Task: estimate the r2SCAN result for Ca7Ce8CrRe8H48 (space group F-43m).
Answer: theoretical density 6.35 g/cc, ΔE vs. competing phases 7 meV per atom and cohesive energy Ec 3.65 eV atom⁻¹